rhombohedral Sb10Se3 [#166], V_Sb[0] center (site 3 of 5), 52-atom cell, Sb-rich / r2SCAN+D3(BJ)-ATM (remark: doubtful: it includes the strain energy of another functional's geometry) / defect formation enthalpy ΔH_f: 1.93 eV
Heusler AlTiZr2, Ta_Zr center, 1 in 16 / HSE06 / near-Fermi-level density of states (DOS, window half-width ≈ 0.4 eV): 0.480 states/eV per atom / spin polarization P close to the Fermi level: -31.77 % / maximum local spin moment: 1.869 μ_B
hexagonal YMg15 [#187], In_Mg center (site 5 of 5), 1 in 30 / r2SCAN / near-Fermi-level density of states (DOS, window half-width ≈ 0.4 eV): 0.448 states/eV per atom
rhombohedral PtY8P3Te4 [#166] / vdW-DF3-opt1 / near-Fermi-level density of states (DOS, window half-width ≈ 0.4 eV): 0.524 states/eV per atom